Simulation summary

Within r2SCAN, monoclinic ZrInCl4F (space group C2/m) (gap: G0W0, wavelength: 230, thickness: 500) is found to have a calculated Kane energy at the minimum direct band gap of 0.05 eV.

Within r2SCAN+rVV10, monoclinic Cd2Cl5CN (space group Cm) is found to have a calculated Kane energy at the minimum direct band gap of 0.00 eV.

Within r2SCAN+D4, NbOBr2 (space group C2) is found to have a calculated Kane energy at the minimum direct band gap of 0.00 eV.

Na2SnO2 (space group P212121) was studied in r2SCAN+rVV10, where its calculated Kane energy at the minimum direct band gap equals 1.97 eV.

orthorhombic rubidium tin fluoride (RbSn2F5) (space group Imm2) was studied in r2SCAN+rVV10, where its calculated Kane energy at the minimum direct band gap equals 3.62 eV.

Cd3Ti4S8Cl6 (space group P-3) was studied in r2SCAN+D4, where its calculated Kane energy at the minimum direct band gap equals 0.00 eV.

orthorhombic rubidium niobium sulfide (RbNbS3) (space group Cmc2_1) (gap: HSE06, wavelength: 589, thickness: 500) was studied in r2SCAN, where its calculated Kane energy at the minimum direct band gap equals 0.00 eV.

Within r2SCAN, triclinic B2S3 (boron sulfide) (space group P1) (gap: G0W0, wavelength: 589, thickness: 500) is found to have a calculated Kane energy at the minimum direct band gap of 1.20 eV.